hexagonal Laves phase Mg2Ca by r²SCAN -> bulk resistivity at room temperature 12.0 μΩ·cm
PtTe [No. 166] by r²SCAN -> bulk resistivity at room temperature 13.0 μΩ·cm
Fe6GeSi [No. 123] by PBEsol -> bulk resistivity at room temperature 29.0 μΩ·cm
RuSrB [No. 129] by r²SCAN -> bulk resistivity at room temperature 19.0 μΩ·cm
In2CuCa [No. 63] by r²SCAN -> bulk resistivity at room temperature 15.0 μΩ·cm
AuPt2Mg3 [No. 123] by PBEsol + SOC -> bulk resistivity at room temperature 5.7 μΩ·cm
BeCu [No. 221] by r²SCAN -> bulk resistivity at room temperature 3.9 μΩ·cm
SnAgTm [No. 186] by r²SCAN -> bulk resistivity at room temperature 28.0 μΩ·cm